Calculated properties

orthorhombic La-Ir-Cu-In compound LaIrCuIn5 [Imm2, #44]; DFT-r2SCAN; zz component of the La electric-field-gradient tensor in its principal axis system 14.0 ×10²¹ V/m²; EFG asymmetry parameter η at the La site 0.04; magnitude of the La quadrupole coupling constant 69.6 MHz; highest ν_NQR(La) 14.9 MHz; zz component of the Cu electric-field-gradient tensor in its principal axis system 1.53 ×10²¹ V/m²; EFG asymmetry parameter η at the Cu site 0.39
rhombohedral F6 K1 Rb2 Sb1 [R3, #146]; DFT-r2SCAN; zz component of the K electric-field-gradient tensor in its principal axis system 0.072 ×10²¹ V/m²; EFG asymmetry parameter η at the K site 0.00; magnitude of the K quadrupole coupling constant 0.104 MHz; highest ν_NQR(K) 0.052 MHz; zz component of the Sb electric-field-gradient tensor in its principal axis system -18.8 ×10²¹ V/m²; EFG asymmetry parameter η at the Sb site 0.00
monoclinic C10H10O12Zn2 [P21/c, #14]; r2SCAN+rVV10; zz component of the Zn electric-field-gradient tensor in its principal axis system -2.49 ×10²¹ V/m²; EFG asymmetry parameter η at the Zn site 0.92; magnitude of the Zn quadrupole coupling constant 7.36 MHz; highest ν_NQR(Zn) 1.97 MHz
orthorhombic Br2 Cl1 Li2 Rb1 [Cmcm, #63]; r2SCAN+rVV10; zz component of the Cl electric-field-gradient tensor in its principal axis system -2.24 ×10²¹ V/m²; EFG asymmetry parameter η at the Cl site 0.39; magnitude of the Cl quadrupole coupling constant 4.43 MHz; highest ν_NQR(Cl) 2.27 MHz